First-principles data

Al3As2Sb [Imm2], +2.25% shear strain between [100] and [001]; DFT (PBE); average nearest-neighbor distance 2.513 Å; min. As–1NN distance 2.487 Å; distance from arsenic to the furthest atom in its first coordination sphere 2.524 Å
CdSnS$_{2}$ [P-6m2]; rev-vdW-DF2; unit-cell parameter a 4.130 Å; cell parameter along the c axis 16.50 Å; calculated density 4.024 g/cc; average nearest-neighbor distance 2.559 Å
WMoTe$_{4}$ [Cm]; rev-vdW-DF2; ΔH$_{f}$ -0.15 eV per atom
TiMoCo [Ima2], +2.4% biaxial strain in the (100) plane, other dimensions held; PET-OMat-S (machine-learned potential); strain-induced change in total energy 21.12 meV/atom; average in-plane stress (σ$_{xx}$ + σ$_{yy}$)/2 (tensile > 0) 9.401 GPa
Zr5AgSb3 [P63/mcm]; WC; DOS near E$_{F}$ (about ±0.4 eV) 0.658 states/eV per atom
WTiS$_{2}$Se$_{2}$ [P3m1]; rev-vdW-DF2; DOS near E$_{F}$ (about ±0.2 eV) 0.325 states/eV per atom
FeNi [P4/mmm], on the lattice of FePt; EAM (force field) (remark: without LO-TO splitting); highest-frequency Γ mode without LO–TO splitting 215 1/cm
InGaO3 [P63/mmc]; DFT (PBE) (remark: doubtful); computed energy gap 1.30 eV; vs expt.: InGaO3 (β-Ga2O3 type, C2/m): band gap 3.3 eV (approximate)
CsRbMnHgF6 [I-4m2]; DFT (PBEsol); maximum local spin moment 2.802 μB
Nb$_{2}$WMoS$_{8}$ [P3m1], +1% biaxial strain in the (0001) plane; GFN1-xTB (tight binding) (remark: doubtful: it relaxed to a cell whose proportions differ from the given one's by over 8%); DOS near E$_{F}$ (about ±0.4 eV) 0.481 states/eV per atom; strain-induced change in total energy 2.041 meV/atom; average in-plane stress (σ$_{xx}$ + σ$_{yy}$)/2 (tensile > 0) 1.714 GPa
BaSr$_{2}$Nb$_{3}$O$_{9}$ [P4/mmm]; DFT (PBEsol) (remark: doubtful); DOS near E$_{F}$ (about ±0.4 eV) 0.233 states/eV per atom
Ba2ZrTiO6 [P4/mmm]; DFT (PBE); cell volume per atom 14.2 Å^3/atom